Al1 Pd6 Y12 (Im-3) | r²SCAN, with independent particles | extinction coefficient κ of the film at a wavelength of 365 nm 2.07 | film RI at 365 nm 1.71
Hg-1212 (Ba2CaCu2HgO6) | r²SCAN with the gap of HSE06, with independent particles | extinction coefficient κ of the film at a wavelength of 365 nm 0.57 | film RI at 365 nm 1.68
H1 Te1 U1 (P-6m2) | r²SCAN, with independent particles | extinction coefficient κ of the film at a wavelength of 365 nm 1.03 | film RI at 365 nm 3.64
O7 Si2 Tl6 (P-3) | r²SCAN with the gap of HSE06, with independent particles | extinction coefficient κ of the film at a wavelength of 365 nm 0.07 | film RI at 365 nm 2.65
Hf1 Sb1 (Cmcm) | r²SCAN, with independent particles | extinction coefficient κ of the film at a wavelength of 365 nm 2.32 | film RI at 365 nm 3.09
RuIrO4 (Cmmm) | r²SCAN, with independent particles | extinction coefficient κ of the film at a wavelength of 365 nm 1.08 | film RI at 365 nm 2.65
Al1 Hf1 Mo1 (Cmcm) | r²SCAN, with independent particles | extinction coefficient κ of the film at a wavelength of 365 nm 2.97 | film RI at 365 nm 2.40
Co2 Fe13 (C2/m) | r²SCAN, with independent particles | extinction coefficient κ of the film at a wavelength of 365 nm 2.90 | film RI at 365 nm 2.97
Ca2Hf3O8 (C2/m) | r²SCAN with the gap of HSE06, with independent particles | extinction coefficient κ of the film at a wavelength of 365 nm 0.00 | film RI at 365 nm 1.96
Gd4 O4 Se4 Ti1 (C2/m) | r²SCAN with the gap of HSE06, with independent particles | extinction coefficient κ of the film at a wavelength of 365 nm 0.41 | film RI at 365 nm 3.11
Bi1 Te1 Ti3 (P21/m) | r²SCAN, with independent particles | extinction coefficient κ of the film at a wavelength of 365 nm 2.14 | film RI at 365 nm 2.60
Fe9 Ge2 Zn1 (I4/mmm) | r²SCAN, with independent particles | extinction coefficient κ of the film at a wavelength of 365 nm 2.75 | film RI at 365 nm 2.07
Ge1 O5 Sc2 (C2/c) | r²SCAN with the gap of HSE06, with independent particles | extinction coefficient κ of the film at a wavelength of 365 nm 0.00 | film RI at 365 nm 1.97
Ca1 Ga2 (P63/mmc) | r²SCAN, with independent particles | extinction coefficient κ of the film at a wavelength of 365 nm 3.33 | film RI at 365 nm 2.04
ScTe5 (Cmcm) | r²SCAN+rVV10, with independent particles | extinction coefficient κ of the film at a wavelength of 365 nm 1.67 | film RI at 365 nm 2.58
Mn1 O6 Sb1 Sr2 (I4/m) | r²SCAN+U with the gap of HSE06, with independent particles | extinction coefficient κ of the film at a wavelength of 365 nm 0.41 | film RI at 365 nm 1.98
Ho4 S2 Se1 (R-3m) | r²SCAN, with independent particles | extinction coefficient κ of the film at a wavelength of 365 nm 1.02 | film RI at 365 nm 1.74
MnCoGe (P63mc) | r²SCAN, with independent particles | extinction coefficient κ of the film at a wavelength of 365 nm 2.34 | film RI at 365 nm 2.48
Nb3 O6 Ti1 (R-3) | r²SCAN with the gap of HSE06, with independent particles | extinction coefficient κ of the film at a wavelength of 365 nm 1.35 | film RI at 365 nm 3.00
Ba3 Ni2 O6 (I4/mmm) | r²SCAN, with independent particles | extinction coefficient κ of the film at a wavelength of 365 nm 0.52 | film RI at 365 nm 1.72
Ho3As2S (Immm) | r²SCAN+rVV10, with independent particles | extinction coefficient κ of the film at a wavelength of 365 nm 1.42 | film RI at 365 nm 2.91
RhAu7 (Fm-3m) | r²SCAN, with independent particles | extinction coefficient κ of the film at a wavelength of 365 nm 2.26 | film RI at 365 nm 1.54
CuMoO4-III | r²SCAN+U with the gap of HSE06, with independent particles | extinction coefficient κ of the film at a wavelength of 365 nm 0.18 | film RI at 365 nm 2.90
trirutile CuTa2O6 | r²SCAN+U with the gap of HSE06, with independent particles | extinction coefficient κ of the film at a wavelength of 365 nm 0.04 | film RI at 365 nm 2.47